Formula, Symmetry, System, experimental value, Method, Remark, Result
Hg3ZrS2Cl6, P21/c, "Cd substituting for Hg (site 1 of 2), 1 in 6", -, hybrid DFT (HSE06), -, computed widest gap near the Fermi level 3.941 eV; computed gap between filled and empty levels 3.941 eV
Cd3Zn3S2Se4, Cm, "Hg substituting for Zn (site 2 of 3), 1 in 9", -, DFT (LDA), -, computed widest gap near the Fermi level 0.593 eV; computed gap between filled and empty levels 0.593 eV
HfHg3S2Cl6, P21/c, -, -, hybrid DFT (HSE06), -, computed widest gap near the Fermi level 4.237 eV; computed gap between filled and empty levels 4.237 eV
Sb4Te3, R-3m, -, -, r²SCANh, doubtful, computed widest gap near the Fermi level 0.263 eV; computed gap between filled and empty levels 0.263 eV
GeSe, -, "Al substituting for Ge in a sheet, 6.25% Al", -, HISS, -, computed widest gap near the Fermi level 2.001 eV; computed gap between filled and empty levels 2.001 eV; net spin moment of the cell 1 μB; largest spin moment on one atom 0.251 μB
MgAl2GeN4, Pm, "O substituting for N (next to 1 Al, 1 Ge and 2 Mg), 1 in 16", -, DFT (r2SCAN), -, computed widest gap near the Fermi level 2.628 eV; computed gap between filled and empty levels 0.000 eV
RuSr3NaO6, R-3c, -, -, r²SCAN50, not the ground state, computed widest gap near the Fermi level 6.286 eV; computed gap between filled and empty levels 6.286 eV; largest spin moment on one atom 2.097 μB
Sc2S3, Fddd, "Co substituting for Sc (site 2 of 2), 1 in 16", undoped Sc2S3 (Fddd): band gap = 2.78 eV, B1WC, -, computed widest gap near the Fermi level 1.587 eV; computed gap between filled and empty levels 1.587 eV
B2S2O9, -, "neutral B vacancy in a sheet, 52-atom cell", -, DFT (PBEsol), -, computed widest gap near the Fermi level 5.351 eV; computed gap between filled and empty levels 0.069 eV
Mg2SeI2, -, sheet, -, hybrid DFT (HSE06), -, computed widest gap near the Fermi level 3.520 eV; computed gap between filled and empty levels 3.520 eV
GaVO3, P63/mmc, -, -, hybrid DFT (HSE06), -, computed widest gap near the Fermi level 2.795 eV; computed gap between filled and empty levels 2.795 eV; largest spin moment on one atom 1.724 μB
Pb5Mg2S4Se3, R3m, "neutral S on the Se site (site 2 of 3), 42-atom cell", -, HSEsol, -, computed widest gap near the Fermi level 0.743 eV; computed gap between filled and empty levels 0.743 eV